Computed values

At the a collision-limit estimate on CCSD(T)//PBE0-D3(BJ) level, the gas-phase reaction LaCl2Br → LaCl2 + Br (remark: not checked against measurements) shows a log10 of an upper bound on the high-pressure rate constant in s⁻¹ (200 °C) of -33.4, a log10 of an upper bound on the high-pressure rate constant in s⁻¹ (300 °C) of -24.7 and a log10 of an upper bound on the high-pressure rate constant in s⁻¹ (400 °C) of -18.6. According to one-shot HSE06 on r2SCAN+rVV10 orbitals and geometries, free-standing α-Ga$_2$O$_3$ in the corundum structure (R-3c, (11-20) slab, thickness = 6 cation layers) (Miller indices referred to a 5.0 × 5.0 × 13.4 Å cell, 2 H$_2$O adsorbed per 39 Å² surface cell on each side) (remark: not checked against measurements; sensitive to the arrangement of H; the k-mesh can miss a band edge) has an electron affinity (from the bulk band edge, mean of both faces) of 2.80 eV. At the DD-r2SCAN level, a nitrogen substitutional on oxygen paired with an indium vacancy defect (NO–VIn) in monoclinic IGZO in P2/m, no. 10 (no cation disorder, lowest-energy defect geometry at each charge) (remark: the supercell may bias an open shell's anisotropy; not checked against measurements) shows a slope of the formation energy with tensile biaxial strain in the (001) plane (charge +1, Fermi level at the valence band top) of 123 meV/% and a slope of the formation energy with tensile strain under uniaxial stress along [100] (charge +1, Fermi level at the valence band top) of -35 meV/%. At the r2SCAN ΔSCF on r2SCAN+rVV10 geometries level, an F atom (bonded to Al of the surface) of intact adsorbed NF3 on amorphous Al$_2$O$_3$ surface at a coverage of 7.2 F atoms per nm² (surface coverage 0.90 nm⁻²) (remark: not checked against measurements; one small patch, and a learned potential made the glass; the surface is metastable, as it has a lower form; partly dissociated, with a bond stretched by over 18%; at best metastable, as a reacted form is lower; less sure, as electrons probably drifted into a level that the hole pulls down) shows a core-level F 1s binding-energy shift (relative to F bonded to N in gaseous NF3) of -2.00 eV and a final-state (screening) part of the F 1s shift (relative to F bonded to N in gaseous NF3) of -2.48 eV. At the rev-vdW-DF2 level, the H-transfer step from adsorbed CHCHCCHCHC to the Ni(111) surface, CHCHCCHCHC* → CCHCHCCHC* + H* (remark: this method missed its lab check) shows an activation barrier from the adsorbed reactant of 0.64 eV. According to r2SCAN+rVV10, the reaction N-H* + HfCl4 → N-HfCl3* + HCl at a full inhibitor layer of trichloro(propyl)silane (bound by Si(nPr)Cl3 + H* → SiC3H7Cl2* + HCl; 2.6 per nm²), less one molecule per cell, on NH$_2$/NH-terminated amorphous Si$_3$N$_4$ (4.3 NH$_2$/nm², 4.3 NH/nm²) (surface cell area 1.16 nm²) (remark: an unconfirmed saddle; one patch of a glass that a learned potential made; the slab has a lower form) has a Bader charge of the reacting H atom at the transition state of 0.32 e, a Bader charge of the reacting Hf atom at the transition state of 2.46 e and a Bader charge of the reacting Cl atom at the transition state of -0.34 e. According to scalar-relativistic LDA, a pair of neutral Ti and Au atoms in vacuum (lowest potential curve found, separated-atom asymptote set to zero) (remark: not checked against measurements) has an interaction energy (2.2 Å apart) of -3.477 eV. According to r2SCAN, O-segregated Mo(001)/TiN(001) coincidence interface (one solute per 0.79 nm² of interface, lattice-matched at 8:9 surface cells with a 45° twist, mismatch strain of -0.7% and -0.7% taken up by TiN) (remark: this method missed its lab check; an idealized interface, with no sites tried inside the TiN) has a Rice-Wang change in the work of separation per solute atom (negative if embrittling) (solute on the Mo fracture surface) of -1.51 eV and a change in the work of separation per area (solute on the Mo fracture surface) of -0.30 J/m². According to ωB97M-V//ωB97X-D3(BJ), the product complex of the gas-phase protolysis Rh(acac)(cod) + HI → Rh(cod)I + Hacac (singlet; Hacac: acetylacetone (enol), acac: acetylacetonate, cod: 1,5-cyclooctadiene) (remark: not checked against measurements) has an enthalpy at 298 K relative to the separated reactants of -70.5 kJ/mol. At the transition-state theory on HSE06-D3(BJ)//r2SCAN+rVV10 (no better than guessing on published processes) level, the initial uptake of tricarbonyl(trimethylenemethane)ruthenium after the inhibitor trimethoxy(propyl)silane (100 Pa; a full layer wherever it stays) on amorphous MoO$_3$ slab model of molybdenum native oxide with 4.1 OH/nm² compared to an amorphous SiO$_2$ slab with 4.1 OH/nm² (precursor pressure at the surface 10 Pa) (remark: r2SCAN+rVV10 missed its lab check on sticking probabilities; first steps on ideal surfaces, not a film's selectivity; one patch of a glass that a learned potential made; the reference surface relaxed to a lower form; the slab has a lower form; this approach missed its lab check on selectivity; uptake on oxidised Mo is rough) shows a log10 of the uptake rate on oxidised Mo over that on SiO2 (150 °C) of 2.9. At the HSE06 on r2SCAN geometries level, interstitial H (charge 0; as H on metal; nearest metals Zn at 1.8 Å, In at 2.3 Å, In at 2.8 Å, Zn at 3.0 Å and Ga at 3.1 Å) in amorphous In-Ga-Zn oxide (In:Ga:Zn = 3:1:2) (remark: not checked against measurements; a learned potential made the glass; the structure isn't a minimum in HSE06; this form is never the stable one in HSE06) shows a standard deviation of the whole ESR pattern from In, Ga and H hyperfine splittings of 25.0 mT, a standard deviation of the whole ESR pattern from In, Ga and H hyperfine splittings (without the nucleus that adds most) of 16.1 mT and a participation ratio of the spin (as a share of a cell of about 170 atoms) of 0.025. According to PBEsol on r2SCAN+rVV10 geometries, an unsupported (101) nanosheet comprising 12 cationic layers of orthorhombic Pca21-ZrO$_2$ (P ∥ c, OH⁻(ads) on the P+ face and H⁺(ads) on the P− face, 1 of each per 37 Å² cell) (remark: not checked against measurements; sensitive to the arrangement of H) has a vacuum level at the polarization's positive face minus that at its negative face of 0.16 eV. At the HSE06 level, an N atom (bonded to 3 Ga at 1.92 Å; 0.0 Å from the defect's centre; 1.0 Å into the GaN from the interface at the N face (000-1) of GaN) at an N dangling bond (backed by three Ga) (charge 0; spin moment 1 μB; 1.0 Å into the GaN from the interface at the N face (000-1) of GaN) in a stack of SiO2 on the polar faces of GaN (remark: one small model of the interface) shows an intrinsic-atomic-orbital (IAO) charge of N (ground state) of -0.57 e. At the B2GP-PLYP-D3(BJ)//ωB97X-D3(BJ) level, the gas-phase dissociative ionization e⁻ + Ru(OMe)3 → Ru(OMe)2 + OCH3⁺ (rearranged) + 2 e⁻ (remark: not checked against measurements) shows a thermochemical threshold energy at 0 K of 10.08 eV. According to detailed balance with unit sticking on rev-vdW-DF2, EtCpH adsorbed on Mo(110) (EtCpH: 1-ethylcyclopentadiene) (remark: this method missed its lab check on binding energies) has a log10 of the desorption rate constant in s⁻¹ (200 °C) of -9.0, a log10 of the desorption rate constant in s⁻¹ (300 °C) of -4.1 and a log10 of the desorption rate constant in s⁻¹ (400 °C) of -0.7. At the ωB97M-V/SMD//B3LYP-D4 level, the second intermediate in the aqueous cleavage of the Si-O bond of Si(OSiH3)2F-OSiH3 (a cluster model of SiO2) by H3PO4 with H3O⁺ (3 further explicit waters, etchant at 1 mol/L, its parts already together, associative path; at this point: adduct) shows a Si-O Wiberg bond order (bond to the leaving group) of 0.39, an intrinsic atomic orbital charge on the central Si of 1.93 e and an intrinsic atomic orbital charge on the leaving O of -0.83 e. According to r2SCAN, an O atom (bonded to 1 In, 1 Ga and 1 Zn; 3.38 Å from the defect) at an O vacancy (charge 0; the missing O was bonded to 1 In and 3 Zn; nearest metals In at 1.2 Å, Zn at 2.0 Å, Zn at 2.4 Å, Zn at 2.8 Å and Zn at 3.3 Å) in amorphous 3:1:1 indium-gallium-zinc oxide (remark: such values missed their lab check; a learned potential made the glass) has a quadrupole coupling C_Q of ¹⁷O of 4.43 MHz and a field-gradient asymmetry η of 0.63. According to r2SCAN, a Ga atom (bonded to 5 O; 3.49 Å from the defect) at an O vacancy (charge 0; the missing O was bonded to 1 In and 2 Ga; nearest metals In at 1.4 Å, Ga at 2.0 Å, Ga at 2.5 Å, Zn at 3.5 Å and Ga at 3.5 Å) in amorphous 2:3:1 indium-gallium-zinc oxide (remark: not checked against measurements; a learned potential made the glass; with the core hole its sign may differ) has an initial-state Ga 1s binding-energy shift (relative to its element's mean in the defect-free film) of -0.19 eV and an initial-state Ga 1s binding-energy shift (relative to the same atom without the defect) of 0.15 eV. According to r2SCAN+rVV10 on rev-vdW-DF2 geometries, an ordered monolayer of the alcohol C10H5F17O (R-OH → RO* + H*, R = 1H,1H,2H,2H-perfluorodecyl, H* on a surface anion) on bare Cu2O(111) (remark: not checked against measurements; a non-stoichiometric surface may be more stable; a small difference, which magnifies errors; at one density or more, protons moved, so the layer isn't quite the equation's product; at one density or more, includes a rearrangement of the surface; at one density or more, the reference surface relaxed to a lower form) has a reaction energy per added molecule (on going from 1.61 to 2.15 per nm², negative if favourable) of -1.8 eV. At the r2SCAN ΔSCF on r2SCAN+rVV10 geometries level, an O atom (in C2H6GaO3; bonded to 2 O) of the adsorbed product of the step O-GaMe2* + O3 → O-GaMe(CH2-OOOH)* (earlier: GaMe3 binds at O-H and loses Me as CH4) on OH-terminated α-cristobalite SiO$_2$(101) bearing 4.9 single Si–OH groups per square nanometer (surface coverage 0.61 nm⁻²) (remark: its lab check passed, but had no case like this; the product may have lower forms) shows an initial-state part of the O 1s shift (relative to the substrate's own line) of 2.93 eV. According to ωB97X-D3(BJ), the gas-phase protolysis Ni(tmeda)Cl2 + HCOOH → Ni(tmeda)(HCOO)Cl + HCl (tmeda: tetramethylethylenediamine) has a Ni-Cl distance (reacting bond in the first reactant) of 2.21 Å, a Ni-Cl Mayer bond order (reacting bond in the first reactant) of 0.83, a Hirshfeld charge on the Ni in the first reactant of 0.28 e, a H-O distance (reacting bond in the second reactant) of 0.97 Å and a H-O Mayer bond order (reacting bond in the second reactant) of 0.95. According to PBEsol, the band of the symmetric Si-H stretch of SiH3 bonded to Si (2 modes per cell) at the reacting site after the step Si2H6(g) → SiH3* + SiH3* (at the two atoms of one dimer (bare Si and bare Si)) on otherwise H-terminated Si(001)-2×1 (2.4 nm² surface cell) (remark: the product may have lower forms) has a harmonic wavenumber (intensity-weighted mean) of 2127 cm-1. According to PBEsol on r2SCAN+rVV10 geometries, a free-standing (100) film of 7 cation layers cut from rock salt (Fm-3m) MgO (3×3 cell, bare, doped with 1 Ca for Mg per 79 Å² cell, dopants in the second cation layer) (remark: the same calculation in r2SCAN+rVV10 missed its lab check) has a segregation energy from the film's middle (negative if favorable) of -0.034 eV per Ca. According to r2SCAN, C on Si's site in CoSi2 in Fm-3m has a relaxation volume (192-site supercell) of -6.9 Å³, a distance from the defect atom to the nearest Co atom of 1.90 Å, a displacement of the C defect atom from the center of its site of 0.51 Å and a Bader charge of the C defect atom of -0.94 e.